{"compound": "gas-phase reaction HfCpCl3 + SiH(OSiH3)3 → Hf(Si(OSiH3)3)Cl3 + CpH", "system": "second reactant: a molecular model of a hydride; surface modeled: silica", "method": "ωB97X-D3(BJ)", "remark": "another of the model's groups binds in the highest saddle, which may lie too low", "activation entropy at 298 K and 1 bar relative to the separated reactants on the singlet surface [J/(mol K)]": -223.6, "ZPVE term in the enthalpy barrier for the singlet channel with respect to infinitely separated reactants [kJ/mol]": 6.5}
{"compound": "interfacial Mn in the Ru(0001)/Ti-TiN(111) coincidence interface (Ti-terminated TiN)", "system": "one solute atom per 1.01 nm², matched at 16:13 surface cells, rotated by 13.9°, TiN strained by 0.3% and 0.3%", "method": "RPBE", "remark": "not checked against measurements; an idealized interface, with no sites tried inside the TiN", "segregation energy at the most stable site, relative to a substitutional site in bulk Ru (negative = favorable segregation) [eV]": -0.10}
{"compound": "OH-terminated amorphous Al2O3 (7.2 OH nm⁻²)", "system": "reaction [C4H9O3P]H* + MoO2Cl2 → [C4H9O3P]MoOCl2(OH)* at a full inhibitor layer of butylphosphonic acid (bound by BuPO3H2 + OH* → PC4H10O3* + H2O; 5.4 per nm²), 1.11 nm² cell, gas at 10 Pa", "method": "transition-state theory on ωB97M-V//r²SCAN+rVV10", "remark": "not checked against measurements; an unconfirmed saddle; one patch of a glass that a learned potential made; the reference layer relaxed to a lower form; the slab has a lower form; with estimated vibrations", "activation energy of the reaction from the adsorbed state, from the local Arrhenius slope at 400 °C [eV]": 1.45, "log10(k/s⁻¹) from the adsorbed state at 400 °C": 1.5, "log10 of the reverse rate constant in s⁻¹ at 400 °C": 6.1, "log10 of the forward turnover frequency in s⁻¹ at 400 °C, neglecting the reverse reaction": -7.9}
{"compound": "gas-phase ion-pair formation e⁻ + SnMe(OMe)2 → SnMe(OMe)⁻ + OCH3⁺ (rearranged) + e⁻", "method": "r²SCAN-D4//ωB97X-D3(BJ)", "remark": "not checked against measurements", "Eth (thermochemical, 0 K) [eV]": 8.48}
{"compound": "monoclinic HfO2", "space_group": "P21/c, No. 14", "system": "Ta_i defect, charge +1, atom: Hf with 7 O at 2.05 to 2.32 Å and 1 Ta at 2.57 Å, 2.6 Å from the defect", "method": "HSE06 ΔSCF on r²SCAN geometries", "remark": "such values missed their lab check, which had only other elements; the frozen core may make Hf's shifts 10 to 20% too large; less sure, as charge may have moved towards the hole", "Hf 4f core-level shift (CLS) referenced to the ideal bulk crystal [eV]": -1.38}
{"compound": "gas-phase reaction MoF5(NCO) → MoF5 + NCO", "method": "a collision-limit estimate on CCSD(T)//PBE0-D3(BJ)", "remark": "not checked against measurements", "upper-bound log10 k(p→∞) at 200 °C, with k in s⁻¹": -5.8, "upper-bound log10 k(p→∞) at 300 °C, with k in s⁻¹": -1.4, "upper-bound log10 k(p→∞) at 400 °C, with k in s⁻¹": 1.7}
{"compound": "polar orthorhombic (Pca21) Hf0.5Zr0.5O2 with Gd on 12.5% of the cation sites and Ta on 12.5% of the cation sites", "system": "stress-free, one quasi-random Hf12Zr12Gd4Ta4O64 cell, single domain, axis 1 the long one and 3 along the polarization as counted from fluorite", "method": "r2SCAN", "remark": "not checked against measurements", "piezoelectric strain constant d33 [pm/V]": -2.7, "piezoelectric strain constant d31 [pm/V]": -7.2, "piezoelectric strain constant d32 [pm/V]": -2.1, "piezoelectric strain constant d15 [pm/V]": -5.3, "piezoelectric strain constant d24 [pm/V]": 8.7, "effective piezoelectric coefficient d33,f of a clamped film along c [pm/V]": -5.06}
{"compound": "Ge in place of Al at the 180° domain wall on (10-10) in wurtzite AlN", "system": "the zigzag inversion boundary IDB*, charge +1, one defect per 93 Å² of wall, wall moving held flat", "method": "HSE06 on r²SCAN+rVV10 geometries", "remark": "not checked against measurements; uncorrected for its images' field, which can attract the wall", "domain-wall step barrier through the defect, easier direction [eV]": 3.316, "domain-wall step barrier through the defect, harder direction [eV]": 3.447, "ΔE_barrier for the DW to pass the defect, overall, easier direction [eV]": 3.429, "overall barrier to wall passage through the defect, higher-barrier direction [eV]": 3.447}
{"compound": "pristine (-111) facet of m-ZrO2", "system": "Cl atom (bonded to 2 Zr of the surface; one of 2 alike) of the adsorbed product of the step HfCl3* → HfCl2* + Cl* (earlier: HfCl4 dissociates at its bond to Cl), coverage 0.75 per nm²", "method": "r²SCAN ΔSCF on r²SCAN+rVV10 geometries", "remark": "not checked against measurements; the product may have lower forms", "EB(Cl 2p3/2) − EB(Cl 2p3/2, Cl bonded to Hf in HfCl4 gas) [eV]": -2.96, "ΔBE_initial(Cl 2p3/2) vs. Cl bonded to Hf in HfCl4(g) [eV]": -1.52, "final-state component ΔE_final of the Cl 2p3/2 shift from Cl bonded to Hf in HfCl4 gas [eV]": -1.44}
{"compound": "fluorine substituting for oxygen in amorphous indium zinc oxide with In:Zn = 1:1", "system": "at an O site originally bonded to Zn at 1.86 Å, Zn at 1.88 Å, In at 2.07 Å, Fermi level at the conduction band minimum, against ½F2 and ½O2", "method": "HSE06", "remark": "a learned potential made the glass; not checked against measurements; one site in one model", "energy of formation for charge state +1 [eV]": -0.92, "energy of formation for charge state -1 [eV]": 0.34}
{"compound": "loss of one H atom from adsorbed CH2CC(O)CHCCC to the Ir(211) surface, leaving CHCC(O)CHCCC* and H*", "method": "optB88-vdW//rev-vdW-DF2", "remark": "not checked against measurements", "reaction energy for separately adsorbed reactants and products [eV]": -0.17}
{"compound": "YCuSi", "space_group": "P63/mmc, No. 194", "system": "r2SCAN structure", "method": "r²SCAN with spin–orbit coupling + Boltzmann transport with a constant mean free path", "remark": "not checked against measurements", "orbital MR (B ⊥ I, Bλ = 100 T nm, three-axis average) [%]": 3.4, "orbital MR (B ⊥ I, Bλ = 1000 T nm, three-axis average) [%]": 86, "longitudinal Lorentz-force magnetoresistance Δρ/ρ0 (three-axis mean, B × mean free path = 100 T nm) [%]": 0.32, "longitudinal Lorentz-force magnetoresistance Δρ/ρ0 (three-axis mean, B × mean free path = 1000 T nm) [%]": 5.0}
{"compound": "the gas-phase reaction Nb((CH3)3CN)(N(CH3)2)3 → Nb(N(CH3)2)3 + (CH3)3CN", "method": "CCSD(T)//PBE0-D3(BJ)", "remark": "not checked against measurements; a species has a lower, rearranged form", "ΔHr(T = 298 K) [kJ/mol]": 569.9}
{"compound": "bare Ru(0001) surface", "system": "reaction HfCp(NMe2)3 → C11H22HfN3* + H* (by C-H scission; HfCp(NMe2)3 = (cyclopentadienyl)tris(dimethylamido)hafnium) at a full inhibitor layer of trichloro(propyl)silane (bound by Si(nPr)Cl3 → SiC3H7Cl* + 2 Cl*; 1.3 per nm²), 1.57 nm² cell", "method": "r²SCAN+rVV10", "remark": "the inhibitors move aside, over an unknown barrier", "net Bader charge of the reacting Ru atom at the TS [e]": 0.09, "net Bader charge of the reacting C atom at the TS [e]": -0.30, "net Bader charge of the reacting H atom at the TS [e]": -0.01}
{"compound": "the gas-phase reaction CuCl(NCMe) → CuCl + MeCN", "system": "NCMe: acetonitrile", "method": "r²SCAN-D4//PBE0-D3(BJ)", "remark": "this method missed its lab check", "bond dissociation enthalpy, ΔH_298 [kJ/mol]": 203.1}
{"compound": "NiRhAs", "space_group": "P4/nmm, No. 129", "system": "r2SCAN structure", "method": "LAK", "ρ₀λ product along a (constant mean free path approximation) [×10⁻¹⁶ Ω m²]": 26.3, "resistivity–mean free path product for transport along c, constant-λ approximation [×10⁻¹⁶ Ω m²]": 38.2, "ρλ (constant λ, from direction-averaged σ) [×10⁻¹⁶ Ω m²]": 29.4}
{"compound": "the gas-phase dissociative electron attachment e⁻ + AsH(OMe) → As(OMe)⁻ + H", "method": "PBE0-D3(BJ)//ωB97X-D3(BJ)", "remark": "not checked against measurements", "Eth (thermochemical, 0 K) [eV]": 1.94}
{"compound": "elementary step CH3OH* → CH3O* + H* over Mo(110) in the presence of 1.7 adsorbed PhEt molecules per nm²", "system": "1.75 nm² cell, PhEt: ethylbenzene", "method": "harmonic transition-state theory on r²SCAN+rVV10//rev-vdW-DF2", "remark": "the same calculation in rev-vdW-DF2 missed its lab check on clean surfaces' barriers; the search may have missed a lower arrangement of the layer", "base-10 logarithm of the forward reaction rate constant in s⁻¹ at 200 °C": 12.7, "base-10 logarithm of the forward reaction rate constant in s⁻¹ at 300 °C": 12.7, "base-10 logarithm of the forward reaction rate constant in s⁻¹ at 400 °C": 12.7, "log10 kb (s⁻¹ per site, unit coverages) at 300 °C": -2.4}
{"compound": "W", "space_group": "Im-3m", "system": "W migration by the vacancy mechanism, self-diffusion", "method": "r2SCAN", "ΔV_rel (ground state) [Å^3]": -5.0, "defect relaxation volume in the saddle-point configuration [Å^3]": -4.4}
{"compound": "amorphous phase of In-Ga-Zn-O with 2:1:1 cation stoichiometry", "system": "O atom (bonded to 3 In at 2.07 to 2.18 Å), defect-free, quenched sample 1", "method": "r2SCAN", "remark": "such values missed their lab check; a learned potential made the glass", "¹⁷O quadrupolar coupling constant C_Q [MHz]": 4.55, "EFG asymmetry parameter η": 0.28}
{"compound": "non-crystalline InGaZnO4", "system": "Ga atom (bonded to 4 O at 1.81 to 1.93 Å), defect-free, quenched sample 3", "method": "r²SCAN with semicore states", "remark": "such values missed their lab check; a learned potential made the glass", "NQCC C_Q for Ga-71 [MHz]": 32.6}
{"compound": "the aqueous equilibrium [Pt(H2O)4]²⁺ + NH3 ⇌ [Pt(NH3)(H2O)3]²⁺ + H2O", "method": "PBE0-D3(BJ)/SMD//B3LYP-D4 with no outer waters", "remark": "the same calculation in ωB97M-V/SMD missed its lab check; the method's mean absolute error on like measurements is 8.8 log units", "base-10 logarithm of the binding constant K at 25 °C": 17.9}
{"compound": "tetragonal (P42/nmc) ZrO2 with Ba on 6.25% of the cation sites and W on 6.25% of the cation sites", "system": "stress-free, one quasi-random Zr28Ba2W2O64 cell", "method": "r²SCAN+rVV10", "remark": "not checked against measurements; the tetragonal cell is distorted, and is tetragonal only on average", "isotropic aggregate bulk modulus, (KV + KR)/2 [GPa]": 180, "shear modulus (Voigt–Reuss–Hill average) [GPa]": 45}
{"compound": "polar orthorhombic Hf0.5Zr0.5O2 (space group Pca2₁)", "system": "clamped to the polar phase's (001) plane at -3% biaxial strain, in its own lowest orientation, one quasi-random Hf16Zr16O64 cell", "method": "LDA", "remark": "not checked against measurements", "relative energy (polar Pca2_1 film = 0) [meV per formula unit]": -66.4}